DFT results

Within MACE-MPA-0 (machine-learned potential), low quartz (SiO2) is found to have a ΔE vs. anatase of -256.6 meV per atom.